{"formula": "tetragonal Sc₄FeCo₃", "sg": "P4/mmm, #123", "xc": "DFT-PBEsol", "spin polarization around the Fermi energy [%]": -28.68, "largest local spin magnetic moment μ_spin [μB]": 0.312}
{"formula": "AlPO4", "sg": "P6422", "case": "+2% biaxial strain in the (0001) plane, other dimensions held", "xc": "DFT-PBEsol", "electron band mass [m0]": 0.53}
{"formula": "rhombohedral Cd₂Zn₃S₄Te", "sg": "R3m, #160", "xc": "DFT (r2SCAN)", "formation enthalpy [eV per atom]": -0.76}
{"formula": "ε-Co₃N", "case": "biaxial ε∥ = -1%, (112̄0) plane", "xc": "DFT-PBEsol", "out-of-plane strain normal to (112̄0) [%]": 1.018}
{"formula": "orthorhombic BaSc₂B₂O₇", "sg": "Cmcm, #63", "xc": "DFT-PBEsol", "average volume per atom [Å^3/atom]": 13.3}
{"formula": "ZrTaBSn", "sg": "P3m1", "xc": "PET-MAD-S 1.6 (machine-learned potential)", "C44 [GPa]": 105.3, "Poisson's ratio (Voigt–Reuss–Hill average)": 0.225, "polycrystalline P-wave velocity [km s⁻¹]": 4.926, "transverse elastic wave velocity in the polycrystal [km s⁻¹]": 2.933, "elastic Debye temperature θD [K]": 371.0}
{"formula": "monoclinic Cd₃Y₄Fe₂", "sg": "P2/m, #10", "case": "with the lattice vectors of Mg₃Y₄Fe₂", "xc": "MACE-MPA-0 (machine-learned potential)", "G_VRH [GPa]": 22.37, "modulus of elasticity (Hill average) [GPa]": 56.98, "Poisson's ratio (Voigt–Reuss–Hill average)": 0.274, "polycrystalline P-wave velocity [km s⁻¹]": 3.455, "transverse elastic wave velocity in the polycrystal [km s⁻¹]": 1.929, "elastic Debye temperature θD [K]": 219.6}
{"formula": "tetragonal AgAlSe₂", "sg": "P4̄m2, #115", "case": "biaxial ε∥ = +1.5%, (001) plane", "lab value": "unstrained AgAlSe2 (chalcopyrite, I-42d): refractive index 2.47", "xc": "DFT (r2SCAN)", "E_onset (α = 10 μm⁻¹) [eV]": 3.152, "reflectance R at λ = 589 nm [%]": 21.22, "n(589 nm)": 2.699, "absorption index k at 589 nm": 0.146, "n(193 nm)": 2.321, "absorption index k at 193 nm": 1.879}
{"formula": "trigonal SiC", "sg": "P3m1, #156", "case": "strained +0.75% in shear between [112̄0] and [0001]", "lab value": "unstrained SiC (cubic, F-43m): smallest direct gap 6.0 eV (300 K)", "xc": "hybrid DFT (HSE06)", "theoretical lowest direct bandgap [eV]": 3.877, "median optical excitation energy [eV]": 8.888, "total energy per atom referenced to zero strain [meV per atom]": 0.312, "τ [GPa]": 1.302}
{"formula": "rhombohedral CdHg₃S₂Te₂", "sg": "R3m, #160", "xc": "DFT (r2SCAN)", "average volume per atom [Å^3/atom]": 30.6}
{"formula": "monoclinic K₂Fe₂AlGaH₁₂", "sg": "C2, #5", "xc": "hybrid DFT (HSE06)", "theoretical lowest direct bandgap [eV]": 3.543}
{"formula": "tetragonal K₃Mg₂F₇", "sg": "I4/mmm, #139", "xc": "LAK", "remark": "doubtful: it includes the strain energy of another functional's geometry", "formation enthalpy [eV per atom]": -3.58}
{"formula": "orthorhombic MgZnLa₂In₂", "sg": "Immm, #71", "xc": "DFT-PBEsol", "bulk modulus [GPa]": 50}
{"formula": "monoclinic LaAlTiO₅", "sg": "C2/c, #15", "xc": "DFT-PBEsol", "remark": "doubtful", "electron band mass [m0]": 3.00}
{"formula": "hexagonal PtPd₁₅", "sg": "P6̄m2, #187", "xc": "DFT (LDA)", "density of electronic states g(E) within roughly 0.4 eV on either side of the Fermi level [states/eV per atom]": 1.924}
{"formula": "cubic IrAl₂", "sg": "Fm3̄m, #225", "xc": "DFT (LDA)", "average volume per atom [Å^3/atom]": 16.4}
{"formula": "ScSb", "sg": "P63/mmc", "xc": "DFT (r2SCAN)", "density of electronic states g(E) within roughly 0.2 eV on either side of the Fermi level [states/eV per atom]": 0.188, "mean magnitude of the group velocity on the Fermi surface [10⁵ m/s]": 4.938, "G_VRH [GPa]": 43.23, "modulus of elasticity (Hill average) [GPa]": 107.6, "C11 [GPa]": 108.4, "C12 [GPa]": 44.32}
{"formula": "triclinic C₁₄H₁₆Cl₂N₂O₆", "sg": "P1̄, #2", "xc": "r²SCAN+D3(BJ)", "remark": "doubtful", "direction-averaged hole mass mh (harmonic mean) [m0]": 5.452}
{"formula": "tetragonal La₂Pd₃CuAl₄", "sg": "P4̄m2, #115", "xc": "PET-OMAD-S (machine-learned potential)", "remark": "without LO-TO splitting", "highest-frequency Γ mode without LO–TO splitting [cm-1]": 291}
{"formula": "rhombohedral Cr₃Mo₃Si₂", "sg": "R3̄, #148", "case": "ε_[11̄00] = -1%, uniaxial", "xc": "DFT (r2SCAN)", "strain averaged over the two transverse directions [%]": 0.287}
{"formula": "orthorhombic AgCu₄CoSn₂", "sg": "Pmm2, #25", "case": "+2% biaxial strain parallel to (010), zero out-of-plane strain", "xc": "DFT-PBEsol", "remark": "doubtful", "density of electronic states g(E) within roughly 0.2 eV on either side of the Fermi level [states/eV per atom]": 0.570, "spin polarization around the Fermi energy [%]": -31.28, "largest local spin magnetic moment μ_spin [μB]": 0.726, "total energy per atom referenced to zero strain [meV per atom]": 9.598}
{"formula": "tetragonal BaZrN₂", "sg": "P4/nmm, #129", "case": "ε_[001] = +1.5%, uniaxial", "xc": "PET-OMAD-S (machine-learned potential)", "total energy per atom referenced to zero strain [meV per atom]": 0.957, "σ_uniaxial (tensile > 0) [GPa]": 1.070}
{"formula": "tetragonal TaCu₂In", "sg": "P4/mmm, #123", "xc": "hybrid DFT (HSE06)", "density of electronic states g(E) within roughly 0.2 eV on either side of the Fermi level [states/eV per atom]": 0.335, "mean magnitude of the group velocity on the Fermi surface [10⁵ m/s]": 8.697}
{"formula": "orthorhombic Mn₂In", "sg": "Cmcm, #63", "xc": "DFT-PBEsol", "remark": "not the ground state", "net magnetization [μ_B/atom]": 1.95}